Simulation summary

TiN (100), bare, MoCl5 adsorbed on a full inhibitor layer of octylphosphonic acid (bound by OctPO3H2 → PC8H18O3* + ½ H2; 5.0 per nm²), less one molecule per cell,, slab cell with a surface area of 1.78 nm² / r²SCAN+rVV10 (remark: the adsorbed precursor is ionized, so this holds only at about one per cell) / shortest chlorine–hydrogen distance, from the molecule to an inhibitor 2.70 Å / height of the precursor's Mo relative to the undisturbed layer's topmost non-H atom -0.2 Å / Q_Bader(adsorbate) -0.58 e
clean platinum (111) surface, MoCl5 adsorbed on a full inhibitor layer of butanethiol (bound by BuSH → C4H9S* + ½ H2; 5.4 per nm²), slab cell with a surface area of 1.67 nm² / r²SCAN+rVV10 (remark: the adsorbed precursor is ionized, so this holds only at about one per cell) / shortest chlorine–hydrogen distance, from the molecule to an inhibitor 2.74 Å / height of the precursor's Mo relative to the undisturbed layer's topmost non-H atom 1.8 Å / Q_Bader(adsorbate) -0.63 e
amorphous SiO2 film surface with an areal OH density of 4.1/nm², MoCl5 adsorbed on a full inhibitor layer of octylphosphonic acid (bound by OctPO3H2 + OH* → PC8H18O3* + H2O; 4.1 per nm²), slab cell with a surface area of 1.45 nm² / r²SCAN+rVV10 (remark: one patch of a glass that a learned potential made; the slab has a lower form) / shortest chlorine–hydrogen distance, from the molecule to an inhibitor 2.91 Å / height of the precursor's Mo relative to the undisturbed layer's topmost non-H atom 0.4 Å / Q_Bader(adsorbate) -0.01 e
hydroxyl-covered wurtzite ZnO(0001) (bridging OH coverage 5.6 nm⁻²), MoCl5 adsorbed on a full inhibitor layer of (dimethylamino)trimethylsilane (bound by SiMe3(NMe2) + H* → SiC3H9* + C2H7N; 2.8 per nm²), slab cell with a surface area of 1.44 nm² / r²SCAN+rVV10 (remark: the polar slab has an unscreened field) / shortest chlorine–hydrogen distance, from the molecule to an inhibitor 2.84 Å / height of the precursor's Mo relative to the undisturbed layer's topmost non-H atom 3.7 Å / Q_Bader(adsorbate) -0.24 e
amorphous HfO2 film surface with an areal OH density of 6.7/nm², HfCl4 adsorbed on a full inhibitor layer of p-toluidine (bound by toluidine + OH* → C7H8N* + H2O; 4.2 per nm²), slab cell with a surface area of 1.19 nm² / r²SCAN+rVV10 (remark: one patch of a glass that a learned potential made) / shortest chlorine–hydrogen distance, from the molecule to an inhibitor 2.74 Å / height of the precursor's Hf relative to the undisturbed layer's topmost non-H atom 2.3 Å / Q_Bader(adsorbate) 0.01 e
β-Si3N4(0001) with 6.0 OH/nm² and 6.0 NH/nm², MoCl5 adsorbed on a full inhibitor layer of bis(dimethylamino)dimethylsilane (bound by SiMe2(NMe2)2 + H* → SiC4H12N* + C2H7N; 2.0 per nm²), slab cell with a surface area of 1.50 nm² / r²SCAN+rVV10 (remark: the slab has a lower form) / shortest chlorine–hydrogen distance, from the molecule to an inhibitor 2.63 Å / height of the precursor's Mo relative to the undisturbed layer's topmost non-H atom 3.0 Å / Q_Bader(adsorbate) -0.37 e
clean cobalt (0001) surface, MoCl5 adsorbed on a full inhibitor layer of butylphosphonic acid (bound by BuPO3H2 → PC4H10O3* + ½ H2; 5.4 per nm²), less one molecule per cell,, slab cell with a surface area of 1.47 nm² / r²SCAN+rVV10 (remark: it binds more strongly between the inhibitors; the adsorbed precursor is ionized, so this holds only at about one per cell) / shortest chlorine–hydrogen distance, from the molecule to an inhibitor 2.62 Å / height of the precursor's Mo relative to the undisturbed layer's topmost non-H atom 1.1 Å / Q_Bader(adsorbate) -0.62 e
bare W(110), trichloro(cyclopentadienyl)hafnium adsorbed on a full inhibitor layer of butanethiol (bound by BuSH → C4H9S* + ½ H2; 6.1 per nm²), 1.48 nm² cell / r²SCAN+rVV10 / shortest chlorine–hydrogen distance, from the molecule to an inhibitor 2.99 Å / height of the precursor's Hf relative to the undisturbed layer's topmost non-H atom 3.9 Å / Q_Bader(adsorbate) -0.10 e